Simulation summary

When SiCl3F adsorbed on Si-terminated C54-TiSi2(111) is calculated with rev-vdW-DF2, the ΔZPE of adsorption is 0.02 eV, the adsorbate net charge from Bader charge analysis is -0.05 e, the adsorption-induced work function change at a coverage of one adsorbate per 1.36 nm² is 0.09 eV and the ω<sub>max</sub> of the adsorbate (harmonic) is 898 1/cm. When the reaction N(CH3)3* + O* → CH3N(CH2)CH3* + OH* on W(110) is calculated with RPBE//rev-vdW-DF2 (remark: not checked against measurements), the ΔE<sub>rxn</sub> (species adsorbed separately) is 0.65 eV. When the IrCl3 + O⁻ channel of DEA to gaseous IrOCl3 is calculated with PBE0-D3(BJ)//ωB97X-D3(BJ) (remark: not checked against measurements), the thermodynamic energy threshold E<sub>thr</sub> at 0 K is 2.39 eV. We ran DD-PBE0 on the N-for-O substitution in amorphous In-Ga oxide with 2 In to every 1 Ga (former O site (4 × In, originally 2.12, 2.15, 2.24, 2.26 Å), E<sub>F</sub> at CB edge, vs. 1/2 N<sub>2</sub> and 1/2 O<sub>2</sub>) (remark: a learned potential made the glass; not checked against measurements, and a related check on crystals missed; a single hole may be bound too weakly; one site in one model) and found that its E<sub>f</sub> (q = 0) is 4.43 eV.